According to DFT-r2SCAN, polar orthorhombic (Pca21) Hf0.5Zr0.5O2 with Ti on 12.5% of the cation sites (epitaxial constraint: polar phase (001), biaxial strain 0%, orientation of lowest energy for this phase, 1 SQS, Hf14Zr14Ti4O64) (remark: not checked against measurements) has a minimum pseudocubic lattice parameter of 5.009 Å, an intermediate pseudocubic lattice constant of 5.055 Å and a longest pseudocubic lattice parameter of 5.266 Å.

According to DFT-PBEsol, Sc-doped antipolar orthorhombic Pbca Hf0.5Zr0.5O2 with 12.5% Sc on the cation sites and 3.12% charge-compensating O vacancies on the O sites (epitaxial constraint: polar phase (111), biaxial strain -2%, orientation of lowest energy for this phase, 1 SQS, Hf14Zr14Sc4O62) (remark: not checked against measurements) has a minimum pseudocubic lattice parameter of 4.973 Å, an intermediate pseudocubic lattice constant of 5.049 Å and a longest pseudocubic lattice parameter of 5.171 Å.

At the DFT (LDA) level, non-polar orthorhombic (Pbcn) HfO2 with Se on 3.12% of the anion sites (Hf32O62Se2 supercell, zero stress) (remark: not checked against measurements) shows a minimum pseudocubic lattice parameter of 4.941 Å, an intermediate pseudocubic lattice constant of 5.172 Å and a longest pseudocubic lattice parameter of 5.648 Å.

At the DFT (LDA) level, Ge/Ce co-doped tetragonal Hf0.5Zr0.5O2 (P42/nmc) with 6.25% Ge and 6.25% Ce on the cation sites (fully relaxed, single Hf14Zr14Ge2Ce2O64 SQS) (remark: not checked against measurements) shows a minimum pseudocubic lattice parameter of 5.040 Å, an intermediate pseudocubic lattice constant of 5.065 Å and a longest pseudocubic lattice parameter of 5.072 Å.

At the r²SCAN+rVV10 level, the polar Pca2₁ phase of Hf0.5Zr0.5O2 with 6.25 cat.% La and 6.25 cat.% Ta (epitaxial constraint: polar phase (001), biaxial strain -2%, orientation of lowest energy for this phase, 1 SQS, Hf14Zr14La2Ta2O64) (remark: not checked against measurements) shows a minimum pseudocubic lattice parameter of 4.977 Å, an intermediate pseudocubic lattice constant of 5.167 Å and a longest pseudocubic lattice parameter of 5.294 Å.

At the DFT-HSE06 level, Mg/W co-substituted ZrO2 (monoclinic, P21/c) with cation fractions of 6.25% and 6.25%, respectively (fully relaxed, single Zr28Mg2W2O64 SQS) (remark: not checked against measurements) shows a minimum pseudocubic lattice parameter of 5.130 Å, an intermediate pseudocubic lattice constant of 5.169 Å and a longest pseudocubic lattice parameter of 5.311 Å.

At the r²SCAN+rVV10 level, Y/P co-doped tetragonal Hf0.5Zr0.5O2 (P42/nmc) with 3.12% Y and 3.12% P on the cation sites (fully relaxed, single Hf15Zr15YPO64 SQS) (remark: not checked against measurements) shows a minimum pseudocubic lattice parameter of 5.070 Å, an intermediate pseudocubic lattice constant of 5.075 Å and a longest pseudocubic lattice parameter of 5.186 Å.

At the DFT-r2SCAN level, antipolar orthorhombic Pbca Hf0.5Zr0.5O2 (epitaxial constraint: polar phase (101), biaxial strain 0%, orientation of lowest energy for this phase, 1 SQS, Hf16Zr16O64) (remark: not checked against measurements) shows a minimum pseudocubic lattice parameter of 5.051 Å, an intermediate pseudocubic lattice constant of 5.078 Å and a longest pseudocubic lattice parameter of 5.245 Å.

According to DFT-PBEsol, La-doped antipolar orthorhombic Pbca HfO2 with 6.25% La on the cation sites and 1.56% charge-compensating O vacancies on the O sites (epitaxial constraint: polar phase (111), biaxial strain 0%, orientation of lowest energy for this phase, 1 SQS, Hf30La2O63) (remark: not checked against measurements) has a minimum pseudocubic lattice parameter of 5.023 Å, an intermediate pseudocubic lattice constant of 5.085 Å and a longest pseudocubic lattice parameter of 5.249 Å.